Simulation summary

Q: What does r²SCAN give for an O atom (bonded to 3 In and 1 Ga; 2.76 Å from the defect) at an O vacancy holding two H (charge 0; as two H on metals; the missing O was bonded to 1 In, 1 Ga and 1 Zn; nearest metals Ga at 1.8 Å, Zn at 1.9 Å, In at 2.2 Å, Ga at 3.2 Å and Ga at 3.5 Å) in a-InGaZnO (In:Ga:Zn = 3:2:1) (remark: such values missed their lab check; a learned potential made the glass)?
A: The oxygen-17 quadrupolar coupling C_Q is 2.01 MHz and the quadrupolar asymmetry is 0.73.